crystal & space group & system & functional & remark & Nb 3d core-level shift with respect to Nb_Sn in the +1 charge state [eV] \\
\hline
rutile SnO2 & P42/mnm & In on Sn's site next to Nb on Sn's site, charge 0, atom: Nb with 6 O at 1.91 to 2.05 Å, part of the defect & HSE06 ΔSCF on r2SCAN geometries & such values missed their lab check, which had only other elements & -0.62 \\